Simulation summary

Compound; Symmetry; System; Theory; RPBE molecular adsorption energy of N2 [eV]
Zr2GeTe; No. 160; (01-15)-oriented surface; RPBE; -0.61